Computed values

formula, symmetry, system, theory, remark, result
(001) aluminium antimonide surface, P4_2/mnm, 10.9 Å film, HISS+SOC, doubtful: it includes the strain energy of another functional's geometry, E_surf 0.58 J m-2
ZrTi3NbN5, R3m, -, r2SCAN+SOC, -, density of electronic states g(E) within roughly 0.4 eV on either side of the Fermi level 0.405 states/eV per atom
InAlPSb, Pmc21, "neutral Sb-on-In antisite, 32-atom cell, from the pure elements", LAK, doubtful: it includes the strain energy of another functional's geometry, E_f 2.02 eV
Hf2Co3Si4, P21/c, "(001) surface, 9.6 Å film", r²SCAN, -, work function φ 4.53 eV
Mg3Hg2STe4, Cm, -, PET-OMAD-S (machine-learned potential), -, cell volume per atom 31.6 Å³ per atom
In2SnGeGa2Te6, Amm2, -, r²SCAN, "doubtful: the k-mesh, or the interpolation on it, may be too coarse", lattice parameter along the a axis 6.048 Å; lattice parameter b 6.075 Å
InAl3N4, R3m, -, r²SCAN, -, lattice parameter along the a axis 3.191 Å; lattice parameter c 31.68 Å
Cs3InF4, R3m, -, r²SCAN, -, lattice parameter along the a axis 8.434 Å; lattice parameter c 10.33 Å; crystallographic density D_x 4.616 g/cm³; average nearest-neighbor distance 2.593 Å; Cs–neighbour distance averaged over the 6 closest atoms 3.050 Å